DFT results

At the optPBE-vdW level, tetragonal Sr3Sc2O6 (I4/mmm) shows a hole mass (harmonic mean over directions) of 1.340 m_e.
According to DFT-LDA, cubic NiAlGe (F-43m) (remark: without LO-TO splitting) has a highest zone-center phonon of 291 cm⁻¹.